Compound; Space group; Method; Remark; E_form [eV per atom]; experiment
MoAu2Cu; P4mm; LDA; -; 0.11; -
Li2Ba2BiAs; P-6m2; PET-OMat-S+D3(BJ) (machine-learned potential); -; -0.89; -
TiMnSn2O8; Immm; MS-B86bl; doubtful: it includes the strain energy of another functional's geometry; -1.89; -
TaTiN2; P-62m; LDA; -; -1.71; -
MoSi5C6; P3m1; MS-PBEl; -; -0.05; -
elpasolite Cs2LiLaCl6; Fm-3m; PET-OMAD-S (machine-learned potential); -; -2.03; -
Hf3Zr2SSe9; P3m1; r²SCAN+rVV10+SOC; -; -1.59; -
Hg3Zn3Se4Te2; Cm; PBEsol; -; -0.34; -
VPdSi2; P4/mmm; RPA@r²SCAN; -; -0.20; -
Sc4AsS3; I4/mmm; r²SCAN+rVV10; -; -2.09; -
ZnSiO3; R3c; HSE06; -; -2.18; ZnSiO3 (orthorhombic, Pbca): formation enthalpy -1232 kJ/mol
Cs2HgSiSe4; I-42m; PET-OMat-S (machine-learned potential); -; -0.76; -
Ba3CaSe4; P4/mmm; r2SCAN; -; -2.31; -
InBrCl2; P1; r²SCAN+D4; -; -1.37; -
HfZrAsP; R3m; LAK; -; -1.27; -
Ti6GaAs2; P-62m; PET-OMat-S (machine-learned potential); -; -0.67; -